compound	symmetry	case	method	result
Ni$_{8}$VAs$_{2}$	Immm	-	PBEsol	cell volume per atom 11.5 Å³/atom
Pr3Lu3CrSbTe	P-62m	(10-10) surface	r2SCAN	surface energy per unit area 0.86 J/m^2
GaCu	P4/mmm	-	r2SCAN	magnetic moment per atom 0.00 μB per atom
W$_{2}$YO$_{6}$	C2/m	-	r2SCAN+U	mass per unit volume 7.59 g cm⁻³; energy above the convex hull of competing phases 143 meV/atom; density of states at the Fermi level 0.13 per eV per atom
CsCl-type SrTe	Pm-3m	-	r2SCAN+rVV10	modulus of rigidity (G) 16 GPa; elastic modulus (E) 43 GPa
FeNiB	Pnma	-	r2SCAN	modulus of rigidity (G) 129 GPa; elastic modulus (E) 329 GPa
boron sulfide	I2$_{1}$3	-	HSE06	calculated E$_{g}$^dir 3.71 eV
BaTcO3	Pm-3m	double counting: following, bands: r2scan, kelvin: 600	r2SCAN+DMFT at 600 K, paramagnetic	long-time μ$_{loc}$ (DMFT) 2.48 μB; equal-time local moment from DMFT 2.74 μB
SnRu$_{3}$	Pmmn	-	r2SCAN	cell volume per atom 15.1 Å³/atom
Rb$_{3}$Y$_{2}$As$_{3}$O$_{12}$	C2/c	-	r2SCAN	magnetic moment per atom 0.00 μB per atom
Mg$_{3}$O$_{2}$Se	P6$_{3}$/mcm	-	r2SCAN+rVV10	cell volume per atom 17.6 Å³/atom
MnTi$_{6}$C$_{6}$N	R$\bar{3}$	-	r2SCAN	enthalpy of formation -0.96 eV atom⁻¹